With rev-vdW-DF2, we obtain for an ordered monolayer of the alcohol C18H38O (R-OH → RO* + H*, R = octadecyl, H* on a surface anion) on bare α-Al2O3(1-102) (2.74 molecules per nm², 2 per cell) (remark: not checked against measurements) a monolayer formation energy per molecule from the uncoated substrate and the vapor (negative values favorable) of -3.17 eV and a reaction energy per unit area relative to the uncoated surface and gas-phase molecules (negative = favorable) of -8.7 eV/nm².

With PBE0-D3(BJ)/SMD//B3LYP-D4, we obtain for the aqueous cleavage of the Si-O bond of Si(OSiH3)2(OH)-OSiH3 (a cluster model of SiO2) by water (helped by H3PO4) (3 further explicit waters, etchant at 1 mol/L, associative path) (remark: this method missed its lab check) a G(reactant complex) − G(separated reactants) at 25 °C of 32.6 kJ/mol.

With RPBE, we obtain for diffusion of the pair of substitutional Cl and a vacancy on Al sites along the Σ5 (310)[001] symmetric tilt grain boundary in CsCl-type RhAl (remark: not checked against measurements) a diffusion barrier along [001] of 1.43 eV, a diffusion barrier along [1-30] of 4.26 eV, a migration barrier along the easiest direction, referenced to bulk of -0.57 eV and a migration barrier in the easiest direction minus the bulk's, plus the segregation energy of -2.78 eV.

Calculations on a single Ge adatom on a clean TiN(111) slab terminated by Ti with rev-vdW-DF2 (remark: the program warned about an electronic state) yield a nearest-neighbour distance to Ti at the saddle point for the most facile hop of 2.53 Å, a saddle-point height over the outermost atom of the clean surface, lowest-energy hopping path of 1.99 Å, a Bader charge at the saddle point for the most favorable hop of -0.85 e and an abs(ms) of the adatom from Hirshfeld partitioning, saddle point of the lowest-barrier hop of 0.02 μB.

Calculations on monoclinic (P21/c) ZrO2 with La on 6.25% and Sc on 6.25% of cation sites and compensating vacancies on 3.12% of O sites (stress-free, one quasi-random Zr28La2Sc2O62 cell) with HSE06 yield a mean static relative permittivity at constant strain of 19.7, a minimum principal static dielectric constant (clamped, constant strain) of 17.1, a middle principal static relative permittivity at fixed strain of 20.3 and a maximum principal static dielectric constant, strain-clamped of 21.7.

Calculations on one impact of a neutral 25 eV Cl atom on fluorinated monoclinic HfO2(-111), with 18.3 F per nm² (incident along the normal, on a line that passes 1.14 Å from F 1.0 Å above the top and 1.30 Å from Hf 0.5 Å below the top, slab at 0 K, depths below the host's highest atom, negative above it) with r2SCAN molecular dynamics (remark: one trajectory, not a mean) yield a slab kinetic energy at 0.8 fs of 0.00 eV, a slab kinetic energy at 6.2 fs of 0.00 eV, a slab kinetic energy at 11.6 fs of 0.01 eV, a slab kinetic energy at 17.1 fs of 0.33 eV, a slab kinetic energy at 23.3 fs of 3.60 eV and a slab kinetic energy at 30.4 fs of 5.11 eV.

Calculations on an O vacancy with added H and OH near the interface of SiO2 on Si(001) (model 2) (0.8 Å into the Si from interface 1) with HSE06 (remark: one site in one model; this method missed its lab check) yield an A_iso(29Si) of the atom with the highest spin population, q = +1 of -85.1 MHz.

With r2SCAN, we obtain for an O atom (bonded to 1 In and 2 Ga at 1.87 to 2.10 Å) in a-InGaZnO (In:Ga:Zn = 1:4:1) (defect-free, quenched sample 8) (remark: such values missed their lab check; a learned potential made the glass) a ¹⁷O QCC (C_Q) of 3.29 MHz and a ηQ of 0.69.